DFT results

r2SCAN+rVV10 predicts that monoclinic La4ScTe7 in Cm has a formation energy of -1.75 eV per atom.